Computed values

## fluorinated monoclinic HfO2(-111), with 18.3 F per nm², surface Hf atom (bonded to 7 O and F; 5.5 Å below the adsorbate-free surface's top heavy atom) beside intact adsorbed NMe3, coverage 0.76 per nm²
r²SCAN+rVV10 results
remark: the surface is metastable, as it has a lower form; a bond of the surface opens
d_min(Hf–O): 2.05 Å
largest bonded Hf–O distance: 2.21 Å
Hf-F bond distance: 2.49 Å